Computed values

[r2SCAN meta-GGA] amorphous Ga-Zn mixed oxide with a molar Ga-to-Zn ratio of 1:5, Zn atom (neighbours O at 1.87, 1.90 and 2.17 Å; H at 1.62 Å; nearest metal Zn at 2.95 Å; 1.62 Å from the defect) at an O vacancy holding one H (charge +1; as H on metal; the missing O was bonded to 1 Ga and 2 Zn; nearest metals Zn at 1.7 Å, Zn at 1.8 Å, Ga at 2.9 Å, Zn at 3.0 Å and Zn at 3.5 Å) (remark: such values missed their lab check; a learned potential made the glass): ⁶⁷Zn NMR quadrupolar coupling parameter C_Q = 32.1 MHz, asymmetry ηQ of the quadrupole coupling tensor = 0.44